DFT results

| formula | symmetry | method | computed band gap Eg [eV] |
|---|---|---|---|
| La24BiIn7O48 | Cm | r2SCANh | 3.4 |
| cubic Mg₂₆CdSe₂₇ | #225 | B3LYP | 2.9 |
| monoclinic SbAsSe₃ | #14 | HSE | 1.8 |
| HfNbO4 | C2/m | HSE | 1.4 |